Simulation summary

According to DFT (PBEsol), ZnAuLaCa in F4̄3m has a near-Fermi-level density of states (DOS, window half-width ≈ 0.2 eV) of 0.685 states/eV per atom, an average electron speed at the Fermi level of 4.195 10⁵ m/s, an arithmetic mean of the Voigt and Reuss shear moduli of 24.79 GPa, a Young's modulus E in the Hill approximation of 65.18 GPa, an elastic tensor component C11 of 85.75 GPa and an elastic tensor component C12 of 45.07 GPa. According to SOGGA, Sn₂GeSi in P4̄m2 (at 4 GPa) has an average volume per atom of 26 Å3/atom. According to hybrid DFT (HSE06), Mo₃Ti₂Ta in P4/mmm has a theoretical VBM–CBM gap of 0.0 eV. At the SevenNet-0 (machine-learned potential) level, Sr2Sc3InO8 in Cm shows a lowest zone-center optical phonon frequency (negative if imaginary) of 76.08 1/cm. According to hybrid DFT (HSE06), GaMnTi in I4mm has a lowest zone-center optical phonon frequency (negative if imaginary) of 191.9 1/cm. At the DFT (r2SCAN) level, Al₄PAs₂Sb in P4̄2m shows a hole conductivity effective mass (directional harmonic mean) of 0.265 m_e, an arithmetic mean of the Voigt and Reuss shear moduli of 42.70 GPa, a Young's modulus E in the Hill approximation of 107.2 GPa, an elastic tensor component C11 of 112.3 GPa and an elastic tensor component C12 of 53.26 GPa. According to DFT-LDA, CdHgZn2Te4 in Cm (-1% uniaxial strain along [100]) has an average volume per atom of 30 Å3/atom. According to PET-MAD-S 1.6 (machine-learned potential), Al₂CdMg₃Ca₆ in I4mm has a speed of sound (shear waves, polycrystal) of 2.803 km/s and a θ_D from elastic constants of 302.0 K.